interface between a-Sm0.8Zr0.2O1.16N0.29 and 4H-SiC by r2SCAN with hybrid band edges (remark: a learned potential made the glass; this method failed a lab check: barrier for electrons; 4f levels left out) => electron injection barrier 0.028 eV
Ti2AlN/diamond(111) interface by r2SCAN => interfacial energy γ 1.05 J m-2
TmTl(111) deposited on BaS(100) by r2SCAN+rVV10 (remark: this method failed a lab check: work of separation) => separation work 1.08 J m-2
P42/mnm MgF2(100) on R-3c LaAlO3(11-20) by r2SCAN+rVV10 with HSE06 band edges => valence band step from LaAlO3 to MgF2 -3.19 eV, conduction band step from LaAlO3 to MgF2 1.20 eV